Calculated properties

Compound & Space group & Case & Functional & Remark & Result \\
\hline
fluorine-passivated β-Ga$_2$O$_3$(010) with 11.6 fluorine atoms per nm² & - & ligand transfer F* + SnCl4 → Cl* + SnFCl3, which hands Cl to a top Ga atom (originally bonded to 3 F and 2 O), in-plane supercell area: 1.37 nm2 & HSE06-D3(BJ)//r²SCAN+rVV10 & r2SCAN+rVV10 missed its lab check on barriers; a higher saddle may lie on the way; a lower path may exist; a more strongly bound state lies off this path; the barrier may be largely the molecule's release from another site; the surface is metastable, as it has a lower form & overall barrier including desorption (largest rise from any state to a later one) 1.37 eV \\
clean monoclinic ZrO$_2$($\bar{1}$11) & - & ordered monolayer of the phosphonic acid C7H9O3P (R-PO(OH)2 → RPO3H* + H*, R = benzyl, H* on a surface anion), 2-molecule cell, 4.51 molecules/nm² & r²SCAN+rVV10 on rev-vdW-DF2 geometries & this kind of calculation missed its lab check; such changes were mostly too negative; a proton has passed between the heads, so the equation gives their average form & change in work function after coating, taken as the vacuum-level step with band bending neglected -0.76 eV \\
GaP & - & tantalum replacing gallium (Ta$_\text{Ga}$), charge 0, spin 1, about Td symmetry, nucleus: Ga with 4 P at 2.35 to 2.37 Å, 3.89 Å from the atom with the most spin, mean of 12 alike & r²SCAN on HSE06 geometries & the isotropic part lacks core polarization; in a test radical the isotropic part was over 25% off the all-electron value & Fermi contact term for ⁶⁹Ga 89.9 MHz; axial hyperfine coupling constant b of ⁶⁹Ga (with A∥ = a + 2b) 3.11 MHz \\
thermal ALD of ZrAl3 on Al-terminated D023-ZrAl3(110) from Zr(CH3O)(MeCp)2(CH3), then Al(CH3CH(CH2)CH3)3 & - & doses: 10 Pa for 2 s then 100 Pa for 10 s, with 5 s purges & a mean-field microkinetic model on rev-vdW-DF2 (worse than guessing on published processes) & this model missed its lab check; the model has no sink for the precursor's carbon, so any that stays limits growth; no growth of ZrAl3, with solid Al4C3 favoured; that may be false, as this functional puts deposition too far uphill; the co-reactant alone keeps depositing its own metal; not yet steady & net areal density of Al atoms added per cycle at 100 °C 0.61 atoms/nm²; net areal density of Zr atoms added per cycle at 100 °C 0.00 atoms/nm² \\
hydroxylated m-HfO$_2$($\bar{1}$11) slab with 2.3 singly coordinated and 2.3 bridge-bonded OH groups per nm² of surface & - & S atom (in F3S; bonded to 3 F, and to O of the surface) of reacted SF4 (split into F3S (on O) and F (on Hf)), surface concentration Γ = 0.76 nm⁻² & HSE06 ΔSCF on r²SCAN+rVV10 geometries & its lab check passed, but had no case like this; other products may be lower; less sure, as electrons probably drifted into a level that the hole pulls down & BE(S 2p3/2) relative to E$_{vac}$ of the surface prior to adsorption (single-line experimental calibration) 174.72 eV \\
the reaction (CH3)2NNH2* → CH3N(CH2)NH2* + H* on Ir(111) precovered with 7.8 CO per nm² & - & 1.03 nm² cell & harmonic transition-state theory on RPBE//rev-vdW-DF2 & the layer rearranges into a higher form than its reference, and a lower one may exist; may be too fast, as any rise to the separated fragments isn't counted; the reactant is unbound in this method, so this means little & lg(k$_{fwd}$/s⁻¹) at 200 °C 0.2; lg(k$_{fwd}$/s⁻¹) at 300 °C 2.5; lg(k$_{fwd}$/s⁻¹) at 400 °C 4.0 \\
adsorbed Sn4 cluster on an α-cristobalite SiO$_2$(101) slab with areal densities of 2.4 nm⁻² for OSi(CH3)3 and 2.4 nm⁻² for OH & - & most stable configuration found, no reaction with the surface & rev-vdW-DF2 & the same calculation in r2SCAN+rVV10 missed its lab check; may include a change of the surface itself; the program warned about an electronic state & cluster binding energy per atom with respect to atoms in vacuum (> 0 if bound) 2.41 eV \\
SiH2CH3 adsorbed on Si-terminated C54-TiSi2(111) precovered with 3.9 (Cp) per nm² & - & periodic surface cell of 1.82 square nanometres & rev-vdW-DF2 & the layer has a lower arrangement that the search missed & shortest silicon-silicon bond from adsorbate to surface 2.30 Å; minimum bond length from adsorbed-species silicon to surface titanium 2.93 Å; minimum bond length from adsorbed-species hydrogen to surface titanium 1.98 Å; intramolecular C–H bond length of the adsorbed species 1.10 Å; intramolecular C–Si bond length of the adsorbed species 1.89 Å; longest Si–H bond in the adsorbed species 1.57 Å \\
ZnGaInO$_4$ & P2/m & nitrogen-nitrogen pair (N$_\text{O}$–N$_\text{O}$), Ga and Zn ordered in rows, charge -1, spin 1/2, on the O site with 2 Ga and 2 Zn at a mean 2.03 Å and the O site with 2 Ga and 2 Zn at a mean 2.03 Å, about C1 symmetry, nucleus: N with 2 Ga at 1.91 to 1.94 Å and 1 Zn at 1.98 Å, part of the defect and with the most spin & HSE06 hybrid DFT & - & ¹⁴N isotropic hyperfine coupling constant 30.7 MHz; dipolar hyperfine coupling T of ¹⁴N (A∥ = A$_{iso}$ + 2T) 38.9 MHz; C$_Q$(¹⁴N) 4.56 MHz; EFG asymmetry parameter η 0.24; local spin population from Voronoi analysis 0.841 electrons; s-orbital spin population in the atom's PAW sphere 0.022 electrons \\
gaseous TeMe(SH) & - & name: methyl(sulfanyl)tellurium & binary-encounter-Bethe (BEB) theory on G0W0 levels//ωB97X-D3(BJ) & not checked against measurements & electron impact energy at maximum σ$_{ion}$ 58 eV \\
α-Al$_2$O$_3$ (0001), clean surface & - & reaction AlCl3(N2H4)* + 3 H* (on O) → Al vacancy holding 3 H + AlCl3(N2H4)(g) at a top Al atom (originally bonded to 3 O), in-plane supercell area: 1.37 nm2 & HSE06-D3(BJ)//r²SCAN+rVV10 & not checked against measurements; a state may be metastable & desorption energy (E$_{des}$) of the etch product 3.02 eV \\
reaction Rh(C2H4)2(acac)* → Rh(C2H4)2* + acac* on Rh(111) precovered with 10.2 H per nm² & - & 1.57 nm² cell, acac: acetylacetonate & RPBE//rev-vdW-DF2 & the reactant is unbound in this method, so this means little & E$_a$ from the adsorbed reactant 0.43 eV \\
amorphous indium zinc oxide with an atomic In:Zn ratio of 2:1 & - & O atom (bonded to 2 In and 1 Zn at 1.89 to 2.21 Å), melt-quench model no. 6, without defects & r²SCAN with semicore states & such values missed their lab check; a learned potential made the glass & ¹⁷O quadrupolar coupling constant C_Q 4.51 MHz \\
Bi monomer at an A step (square microfacet) on Ag(111) & - & - & transition-state theory on PBEsol with r²SCAN+rVV10's prefactor & the same calculation in r2SCAN+rVV10 missed its lab check on barriers; the prefactor is assumed, and may be tenfold off; only a scale, as the barrier is under 3 kT & Γ$_{ex}$ per path for step descent at 250 °C 9.9e+10 s⁻¹; Γ$_{ex}$ per path for step descent at 400 °C 1.8e+11 s⁻¹ \\
α-Fe$_2$O$_3$ (01$\bar{1}$2), clean surface & - & reaction Fe* + 3 CH3OH(g) → Fe vacancy holding 3 H + Fe(OCH3)3(g) at a top Fe atom (originally bonded to 5 O), in-plane supercell area: 1.35 nm2 & ωB97M-V//r²SCAN+rVV10 & r2SCAN+rVV10 missed its lab check on which materials etch & ΔE$_{overall}$ per atom removed 0.38 eV \\
amorphous multicomponent oxide with In, Ga and Zn cations in a mole ratio of 1:1:2 & - & O atom (bonded to 4 Zn at 1.94 to 2.06 Å), melt-quench model no. 7, without defects & r²SCAN with semicore states & such values missed their lab check; a learned potential made the glass & ¹⁷O quadrupolar coupling constant C_Q 2.90 MHz \\